Calculated properties

Crystal  System  Functional  Remark  Segregation energy from the film center, negative if favorable [eV per Mg]
C2/m β-Ga₂O₃ as a free-standing (100) film of 6 cation layers  indexed on a 12.2 × 3.0 × 5.8 Å cell, 2×1 cell, bare, doped with 2 Mg for Ga and 1 O vacancy per 35 Å² cell, dopants in the outermost cation layer  LDA on r²SCAN+rVV10 geometries  the same calculation in r2SCAN+rVV10 missed its lab check  -0.350
free-standing (001) slab of polar orthorhombic (Pca21) ZrO₂ with 6 cation layers  polar axis c, 1×2 cell, with 2 × (OH⁻ added on the positive face and H⁺ added on the negative face), doped with 1 Mg for Zr and 1 O vacancy per 53 Å² cell, dopants in the outermost cation layer at the polarization's negative face  PBEsol on r²SCAN+rVV10 geometries  the same calculation in r2SCAN+rVV10 missed its lab check; the doped film is only metastable with the dopants in the middle; includes a rearrangement of a face with the dopants in the middle  -0.635
a free-standing (100) film of 6 cation layers cut from polar orthorhombic (Pca21) HfO2  polar axis c, 1×2 cell, bare, doped with 1 Mg for Hf and 1 O vacancy per 51 Å² cell, dopants in the second cation layer  r²SCAN+rVV10  this method missed its lab check; the doped film is only metastable with the dopants in the middle; includes a rearrangement of a face with the dopants in the middle  -0.629
free-standing wz-ZnO(0001) (bulk space group P6_3mc, thickness of 7 cation layers)  2×2 cell, with 2 × (OH⁻ added on the positive face and H⁺ added on the negative face), doped with 1 Mg for Zn per 36 Å² cell, dopants in the outermost cation layer at the polarization's positive face  PBEsol on r²SCAN+rVV10 geometries  the same calculation in r2SCAN+rVV10 missed its lab check  -0.277